Calculated properties

Compound; Symmetry; Method; Result
cubic intermetallic CaAgAuSn; F-43m, no. 216; r²SCAN; "interband imaginary permittivity ε″ at 3 eV 8.1; interband imaginary permittivity ε″ at 5 eV 6.3"
TiNiP; Pnma; r²SCAN; "interband imaginary permittivity ε″ at 0.5 eV 55; interband imaginary permittivity ε″ at 0.75 eV 21; interband imaginary permittivity ε″ at 1 eV 23; interband imaginary permittivity ε″ at 1.25 eV 26; interband imaginary permittivity ε″ at 1.5 eV 29; interband imaginary permittivity ε″ at 2 eV 21"
RhAuIn2; P4/mmm; r²SCAN; "interband imaginary permittivity ε″ at 0.5 eV 62; interband imaginary permittivity ε″ at 0.75 eV 43; interband imaginary permittivity ε″ at 1 eV 26; interband imaginary permittivity ε″ at 1.25 eV 16; interband imaginary permittivity ε″ at 1.5 eV 15; interband imaginary permittivity ε″ at 2 eV 17"
Rh12IrPt3; P4/mmm; r²SCAN; "interband imaginary permittivity ε″ at 3 eV 15; interband imaginary permittivity ε″ at 5 eV 3.8"
MgHfRhCu; F-43m; r²SCAN; "interband imaginary permittivity ε″ at 0.5 eV 112; interband imaginary permittivity ε″ at 0.75 eV 42; interband imaginary permittivity ε″ at 1 eV 23; interband imaginary permittivity ε″ at 1.25 eV 11; interband imaginary permittivity ε″ at 1.5 eV 7.1; interband imaginary permittivity ε″ at 2 eV 7.0"
orthorhombic tantalum palladium sulfide (Ta2PdS5); Cmcm, no. 63; r2SCAN+rVV10; "interband imaginary permittivity ε″ at 3 eV 9.0; interband imaginary permittivity ε″ at 5 eV 7.2"
orthorhombic Sc3SbTe2; Immm, no. 71; r2SCAN+rVV10; "interband imaginary permittivity ε″ at 0.5 eV 14; interband imaginary permittivity ε″ at 0.75 eV 4.5; interband imaginary permittivity ε″ at 1 eV 3.2; interband imaginary permittivity ε″ at 1.25 eV 4.0; interband imaginary permittivity ε″ at 1.5 eV 5.1; interband imaginary permittivity ε″ at 2 eV 6.3"
rhombohedral intermetallic LaCuAu4Ga2; R-3m, no. 166; r²SCAN; "interband imaginary permittivity ε″ at 0.5 eV 56; interband imaginary permittivity ε″ at 0.75 eV 48; interband imaginary permittivity ε″ at 1 eV 48; interband imaginary permittivity ε″ at 1.25 eV 35; interband imaginary permittivity ε″ at 1.5 eV 24; interband imaginary permittivity ε″ at 2 eV 14"
cubic intermetallic Ti6GaSn; Pm-3, no. 200; r²SCAN; "interband imaginary permittivity ε″ at 0.5 eV 48; interband imaginary permittivity ε″ at 0.75 eV 39; interband imaginary permittivity ε″ at 1 eV 34; interband imaginary permittivity ε″ at 1.25 eV 28; interband imaginary permittivity ε″ at 1.5 eV 29; interband imaginary permittivity ε″ at 2 eV 25"
monoclinic indium zirconium sulfide (InZr2S4); P2/m, no. 10; r2SCAN+rVV10; "interband imaginary permittivity ε″ at 0.5 eV 3.5; interband imaginary permittivity ε″ at 0.75 eV 0.71; interband imaginary permittivity ε″ at 1 eV 0.60; interband imaginary permittivity ε″ at 1.25 eV 1.3; interband imaginary permittivity ε″ at 1.5 eV 2.6; interband imaginary permittivity ε″ at 2 eV 3.4"
V2MnIr3; Cmmm; r²SCAN; "interband imaginary permittivity ε″ at 0.5 eV 63; interband imaginary permittivity ε″ at 0.75 eV 45; interband imaginary permittivity ε″ at 1 eV 40; interband imaginary permittivity ε″ at 1.25 eV 37; interband imaginary permittivity ε″ at 1.5 eV 38; interband imaginary permittivity ε″ at 2 eV 41"
orthorhombic intermetallic Pd5Ga3; Pbam, no. 55; r²SCAN; "interband imaginary permittivity ε″ at 0.5 eV 58; interband imaginary permittivity ε″ at 0.75 eV 63; interband imaginary permittivity ε″ at 1 eV 60; interband imaginary permittivity ε″ at 1.25 eV 36; interband imaginary permittivity ε″ at 1.5 eV 23; interband imaginary permittivity ε″ at 2 eV 19"
orthorhombic intermetallic BaCa2Zn2; Cmmm, no. 65; r²SCAN; "interband imaginary permittivity ε″ at 3 eV 3.9; interband imaginary permittivity ε″ at 5 eV 2.8"
monoclinic mercury platinum chloride (HgPtCl5); C2/c, no. 15; r2SCAN+rVV10; "interband imaginary permittivity ε″ at 3 eV 2.8; interband imaginary permittivity ε″ at 5 eV 4.5"
tetragonal titanium ruthenium gallium boride (Ti2Ru5GaB2); P4/mbm, no. 127; r²SCAN; "interband imaginary permittivity ε″ at 3 eV 26; interband imaginary permittivity ε″ at 5 eV 11"
tetragonal intermetallic La2Pt4InGa3; P-4m2, no. 115; r²SCAN; "interband imaginary permittivity ε″ at 3 eV 9.2; interband imaginary permittivity ε″ at 5 eV 7.8"